Calculations on TlDy15O25 [P1, triclinic] with HSEsol (remark: 4f moments left out) yield a magnetization M of 0.0 Bohr magnetons per atom.

Calculations on NbSi2 [C222] with r²SCAN yield a magnetization M of 0.0 Bohr magnetons per atom.

Calculations on PaIn6Bi6AcBa14O42 [R-3, rhombohedral] with r²SCANh yield a magnetization M of 0.0 Bohr magnetons per atom.

Calculations on Zr3MnSe7 [P-3, trigonal] with r²SCAN+rVV10 yield a magnetization M of 0.0 Bohr magnetons per atom.

Calculations on Mo2HoSbO9 [C2/c, monoclinic] with r²SCAN (remark: 4f moments left out) yield a magnetization M of 0.0 Bohr magnetons per atom.

Calculations on MgAg2Te2 [P-3m1, trigonal] with r²SCAN+rVV10 yield a magnetization M of 0.0 Bohr magnetons per atom.

With HSE, we obtain for Cd3SiO4F2 [Pnma, orthorhombic] a magnetization M of 0.0 Bohr magnetons per atom.

With r²SCAN, we obtain for HfGdO2N [Pnma, orthorhombic] a magnetization M of 0.0 Bohr magnetons per atom.